First-principles data

Hf adatom on freestanding monolayer 1T-HfS2 / r2SCAN+rVV10 with spin–orbit coupling (remark: such values missed their lab check) / transition level above valence band (+2/+1): 0.64 eV / transition level below conduction band (+2/+1): 0.92 eV / transition level relative to the vacuum level (+2/+1): -6.00 eV / transition level above valence band (+1/0): 1.03 eV / transition level below conduction band (+1/0): 0.54 eV / transition level relative to the vacuum level (+1/0): -5.61 eV